DFT results

formula  case  theory  remark  result
rock-salt CaO with 8 Be for Ca in 16 formula units  one quasi-random cell, stress-free, space group P1  DFT-LDA  not checked against measurements; the rock-salt cell is probably only metastable; the rock-salt cell is partly reconstructed  calculated band gap 3.86 eV
gas-phase ligand exchange Ru(EtCp)(dmpd) + AlCl3 → Ru(dmpd)Cl + Al(EtCp)Cl2  dmpd: 2,4-dimethylpentadienyl  PW6B95-D3(BJ)//ωB97X-D3(BJ)  not checked against measurements; a lower saddle may exist  ΔHTS (298 K, singlet, step 1 of 2, vs. separated reactants) 28.6 kJ mol⁻¹
reaction Mo(NH2)Cp2* + H* → Mo(NH2)(Cp)* + CpH* on Mo/N-terminated β-Mo2N(001)  -  rev-vdW-DF2  this method missed its lab check; an adsorbate's ring lies on the surface, and has nearly left its metal; only an estimate, as no saddle converged  transition-state energy relative to the separately adsorbed reactants 1.93 eV
CH2 on CH2CHCH2-precovered Mo(110) (2.7 CH2CHCH2/nm²)  1.12 nm² cell  rev-vdW-DF2  -  nearest surface Mo distance from adsorbate C 2.19 Å; nearest surface Mo distance from adsorbate H 1.96 Å; d_max(C-H) within the adsorbate 1.18 Å